Computed values

## SnCu5Th (Pnma, No. 62), (111) surface plane
r²SCAN+rVV10 results
vacuum work function: 3.4 eV

## Cs7Cu7O16 (Cmcm, No. 63), (112) surface plane
r²SCAN+U results
surface formation energy: 0.2 J m⁻²

## Be2CoTi (I4/mmm, No. 139)
r2SCAN results
shear modulus μ: 50 GPa
modulus of elasticity in tension: 129 GPa

## BaPb2F6 (P-3m1)
r²SCAN+rVV10 results
theoretical energy band gap: 5.2 eV